DFT results

Q: What does r2SCAN meta-GGA give for Dy5 Tl3 in P6₃/mcm (remark: 4f moments left out)?
A: The net spin moment is 0.00 Bohr magnetons per atom.